{"formula": "MgTm₈Pb₁₅Sb₈O₄₈", "sg": "P1, no. 1", "xc": "r2SCANh", "remark": "with spin-orbit coupling", "energy above the convex hull of competing phases [meV per atom]": 45}
{"formula": "MnCa₅O₆", "sg": "C2/m, no. 12", "xc": "r2SCAN+U", "energy above the convex hull of competing phases [meV per atom]": 15}
{"formula": "B2 AuLu", "xc": "r2SCAN", "remark": "with spin-orbit coupling", "energy above the convex hull of competing phases [meV per atom]": 31}
{"formula": "AgCuCdSiTe4", "sg": "I-4", "xc": "r2SCAN+rVV10", "energy above the convex hull of competing phases [meV per atom]": 7}
{"formula": "Sc2CdN", "sg": "P63/mmc", "xc": "r2SCAN", "energy above the convex hull of competing phases [meV per atom]": 95, "DOS at the Fermi level [per eV per atom]": 0.86}
{"formula": "La16Bi16O47S", "sg": "P1", "xc": "B3LYP", "remark": "with spin-orbit coupling", "energy above the convex hull of competing phases [meV per atom]": 106}
{"formula": "SnAg₃Mg", "sg": "R-3m, no. 166", "xc": "r2SCAN+rVV10", "remark": "with spin-orbit coupling", "energy above the convex hull of competing phases [meV per atom]": 51}
{"formula": "Cu8Hg4AuSi3Te8Se8", "sg": "C2", "xc": "r2SCAN+rVV10", "remark": "with spin-orbit coupling", "energy above the convex hull of competing phases [meV per atom]": 71}